Computed values

the Ia-3 phase of In2O3 with thallium incorporated at 1.56% of its indium sites (4.8×10²⁰ dopants per cm³) (periodic array of neutral dopants, site beside 6 O, at the undoped r2SCAN lattice, site symmetry 2) was studied in r2SCAN (remark: not checked against measurements; another form is close in energy, and other methods may prefer it), where its relative change in lattice parameter per unit dopant concentration equals 1.45 Å3 and its calculated ΔEg from dopant-induced strain only equals -0.012 eV.